DFT results

Formula & Space group & Case & Theory & Remark & Result \\
\hline
WMo₂SnS₈ & No. 156 & S_{Mo} (q = 0) (site 1 of 2), 36-atom supercell, elemental reference states & HSE & doubtful: it includes the strain energy of another functional's geometry & formation energy 5.79 eV \\
HfZrSbAs & No. 164 & P_{As} (next to 6 Zr), 1-in-8 replacement & r2SCAN+SOC & - & density of states within about 0.4 eV of the Fermi level 0.286 states/eV per atom \\